First-principles data

Formula, Space group, Method, Volume [Å³/atom]
LiNa2CuSe2 (lithium sodium copper selenide), P-6m2, DFT (r2SCAN), 19.9
Nb3WC2 (niobium tungsten carbide), Cm, PET-OMat-S (machine-learned potential), 13.8